| compound | symmetry | theory | DOS near EF (about ±0.4 eV) [states/eV per atom] |
|---|---|---|---|
| Ir₄Cu₃O₁₂ | Im-3, No. 204 | r2SCAN+rVV10 | 0.727 |